{"compound": "hexagonal Zn₄S₃O", "space_group": "P6₃mc", "method": "DFT-PBEsol", "highest Γ-point phonon frequency of the simulation cell [cm^-1]": 449.8, "excess enthalpy over a mechanical mixture of P63mc ZnO and P63mc ZnS [meV/atom]": 44.94}
{"compound": "β-SrCN₂", "method": "DFT-r2SCAN", "highest Γ-point phonon frequency of the simulation cell [cm^-1]": 2071}
{"compound": "orthorhombic AgInTeSe", "space_group": "I2₁2₁2₁", "method": "DFT-PBEsol", "highest Γ-point phonon frequency of the simulation cell [cm^-1]": 190.0, "excess enthalpy over a mechanical mixture of I4̄2d AgInTe₂ and I4̄2d AgInSe₂ [meV/atom]": 11.87}
{"compound": "tetragonal Y₂Ag₃AuIn₂", "space_group": "P4̄m2", "method": "PET-MAD-S 1.6 (machine-learned potential)", "highest Γ-point phonon frequency of the simulation cell [cm^-1]": 167.1, "excess enthalpy over a mechanical mixture of Fm3̄m YAg₂In and Fm3̄m YAu₂In [meV/atom]": -6.206}
{"compound": "monoclinic CsKSb₂O₄", "space_group": "C2", "method": "DFT-HSE06", "highest Γ-point phonon frequency of the simulation cell [cm^-1]": 640.2, "excess enthalpy over a mechanical mixture of C2/c CsSbO₂ and C2/c KSbO₂ [meV/atom]": 13.00}
{"compound": "orthorhombic Rb₄I₃BrF₄", "space_group": "Amm2", "method": "DFT-HSE06", "highest Γ-point phonon frequency of the simulation cell [cm^-1]": 261.3, "excess enthalpy over a mechanical mixture of I4/mmm RbBrF and I4/mmm RbIF [meV/atom]": -8.063}
{"compound": "monoclinic GaSbS₂", "space_group": "P2/c", "method": "PET-OMat-S (machine-learned potential)", "highest Γ-point phonon frequency of the simulation cell [cm^-1]": 335.5}
{"compound": "rhombohedral LiLuSiCO₆", "space_group": "R3", "method": "DFT-PBEsol", "highest Γ-point phonon frequency of the simulation cell [cm^-1]": 1370}
{"compound": "orthorhombic PbSeS", "space_group": "Pmn2₁", "method": "DFT-PBEsol", "highest Γ-point phonon frequency of the simulation cell [cm^-1]": 374.4}
{"compound": "orthorhombic BaInSb", "space_group": "Cmc2₁", "method": "DFT-PBEsol", "highest Γ-point phonon frequency of the simulation cell [cm^-1]": 134.9}
{"compound": "MgYTeSe", "space_group": "Cm", "method": "MACE-MPA-0 (machine-learned potential)", "highest Γ-point phonon frequency of the simulation cell [cm^-1]": 187.2}
{"compound": "orthorhombic YRh₂GaBC", "space_group": "Fmm2", "method": "PET-MAD-S 1.6 (machine-learned potential)", "highest Γ-point phonon frequency of the simulation cell [cm^-1]": 1097}
{"compound": "monoclinic GeCSi₆", "space_group": "Pm", "method": "DFT-HSE06", "highest Γ-point phonon frequency of the simulation cell [cm^-1]": 705.5, "excess enthalpy over a mechanical mixture of P2/m GeSi₃ and P2/m CSi₃ [meV/atom]": 15.74}
{"compound": "Sr2CdPAs", "space_group": "P21/m", "method": "DFT-PBEsol", "remark": "doubtful: a reported test of magnetic order or of stability may not show what is said of it", "highest Γ-point phonon frequency of the simulation cell [cm^-1]": 285.0}
{"compound": "monoclinic ZnCdGa₄O₈", "space_group": "C2/m", "method": "DFT-r2SCAN", "highest Γ-point phonon frequency of the simulation cell [cm^-1]": 701.0, "excess enthalpy over a mechanical mixture of Imma ZnGa₂O₄ and Imma CdGa₂O₄ [meV/atom]": 12.34}
{"compound": "GePb3SiC4Sn", "space_group": "P1", "method": "DFT-PBEsol", "highest Γ-point phonon frequency of the simulation cell [cm^-1]": 700.8, "excess enthalpy over a mechanical mixture of I4̄ GeSi₄C₄Sn and I4̄ GePb₄C₄Sn [meV/atom]": 12.68}